InGaAl2SbAs3 (Cm) / LDA (remark: doubtful: the gap is so narrow that the bands may be inverted) / electron effective mass m*: 0.04 mₑ
GaYCu2S4 (I-4) / r²SCAN / electron effective mass m*: 0.31 mₑ
LaCN2I (P21/m) / r²SCAN+rVV10 / electron effective mass m*: 1.47 mₑ
RbZnSbCl6 (P312) / MS-B86bl / electron effective mass m*: 1.59 mₑ
Cu2CdTiS4 (I-42m) / r²SCAN / electron effective mass m*: 0.86 mₑ
BeRb3KP2 (R3m) / r²SCAN+D3(BJ)-ATM / electron effective mass m*: 0.33 mₑ
AuSeO3 (P-1) / LDA+U (remark: doubtful) / electron effective mass m*: 0.65 mₑ
In4Se3S3 (Cm) / optB88-vdW (remark: doubtful) / electron effective mass m*: 0.35 mₑ
AlYO3 (R-3) / LDA (remark: doubtful) / electron effective mass m*: 2.00 mₑ
ScAcNa2Se4 (P2/m) / mTASK / electron effective mass m*: 0.89 mₑ
AlPdHfLi (F-43m) / r²SCAN (remark: doubtful: two programs disagree under PBEsol) / electron effective mass m*: 1.01 mₑ
TlAsSe2 (R3m) / vdW-DF3-opt1 (remark: doubtful: the gap is so narrow that the bands may be inverted) / electron effective mass m*: 0.11 mₑ